According to DFT-r2SCAN, the (010) surface of barium dititanate (BaTi2O5) in Cmcm has a valence band maximum below the vacuum level of 5.9 eV.
At the DFT-r2SCAN level, the (010) surface of GeO in P212121 shows a valence band maximum below the vacuum level of 5.6 eV.